DFT results

- In₃Br₂I in P6̄m2, No. 187: GGA-PBEsol hole effective mass (harmonic mean over directions) 0.172 m0, Voigt–Reuss–Hill shear modulus 4.64 GPa, aggregate Young's modulus Y (VRH) 12.86 GPa, C11 18.88 GPa, C12 15.46 GPa
- MgCd₅S₆ in P31m, No. 157, +1% strain applied along the [0001] axis: GGA-PBEsol hole effective mass (harmonic mean over directions) 0.402 m0, energy difference ΔE with respect to the unstrained lattice 0.452 meV/atom, uniaxial stress (tension positive) 0.664 GPa